DFT results

* Li$_{3}$Ag$_{2}$Cu (space group Amm2, #38), under biaxial strain of -3% in the (001) plane: r2SCAN+rVV10 (remark: doubtful) strain energy per atom 8.076 meV atom⁻¹
* CoPt$_{3}$Ni$_{4}$ (space group P4/mmm, #123): EAM (force field) (remark: without LO-TO splitting) highest-frequency Γ mode without LO–TO splitting 287 cm^-1
* Fe3CoPdIr (space group P3m1): GGA-PBEsol bulk modulus 198 GPa
* Y$_{5}$HfN$_{6}$ (space group C2/m, #12), external pressure of 10 GPa: HSE calculated band-gap energy 0.0 eV
* SrCaSc4O8 (space group No. 38), in the SrCaY4O8 lattice: r²SCAN mean NN distance 2.228 angstrom, avg. NN distance at the Sc site (6 neighbors) 2.249 angstrom
* Ni2Co3 (space group I4/mmm): GGA-PBEsol calculated band-gap energy 0.0 eV
* Li$_{5}$HCl$_{4}$ (space group I4/mmm, #139), uniaxially strained by +1% along [110]: HSE lattice parameter along the a axis 3.544 angstrom, unit-cell edge length c 24.89 angstrom, ρ$_{calc}$ 1.886 g/cm^3, mean NN distance 2.300 angstrom, shortest H–neighbor distance in the first coordination shell 2.048 angstrom, distance from hydrogen to the furthest atom in its first coordination sphere 2.048 angstrom
* KUCuS$_{3}$ (space group Cmcm, #63): PBEsol+SOC total magnetic moment per atom 0.3 μB per atom
* FeCo$_{9}$Pt$_{2}$ (space group P3m1, #156): HSE (remark: doubtful: the cell isn't fully relaxed) formation energy -0.2 eV/atom
* Ca$_{4}$H$_{6}$BrCl (space group C2/m, #12), uniaxially strained by +1.5% along [010]: HSE calculated minimum direct energy gap 2.780 eV, strain energy per atom 0.595 meV atom⁻¹, σ$_{uniaxial}$ (tensile > 0) 0.960 GPa
* WFeB$_{2}$ (space group Pnma, #62), uniaxially strained by +2% along [001]: PET-OMat-S (machine-learned potential) atomic volume 9 Å³/atom
* CdZn$_{6}$Te$_{7}$ (space group R3m, #160): r²SCAN lattice parameter along the a axis 4.363 angstrom, unit-cell edge length c 75.06 angstrom, ρ$_{calc}$ 5.628 g/cm^3, mean NN distance 2.657 angstrom
* C$_{2}$H$_{6}$Zn (space group P2$_{1}$/c, #14): HSE06+D3 (remark: doubtful: two programs disagree under rVV10) atomic volume 10 Å³/atom
* Fe$_{5}$Pt$_{4}$Ni (space group P4/mmm, #123): PBEsol+DMFT largest lasting magnetic moment of any d shell in the paramagnetic regime 2.638 μ_B, largest equal-time local magnetic moment of any d shell 2.850 μ_B
* Cu6SiGe (space group Pmm2): GGA-PBEsol reflectivity at 589 nm 53.95 %, refractive index at a wavelength of 589 nm 2.935, extinction coefficient κ (λ = 589 nm) 3.164, refractive index at a wavelength of 193 nm 1.399, extinction coefficient κ (λ = 193 nm) 2.093
* CsAlSe$_{3}$ (space group Cc, #9): PET-OMAD-S (machine-learned potential) (remark: without LO-TO splitting) highest-frequency Γ mode without LO–TO splitting 393 cm^-1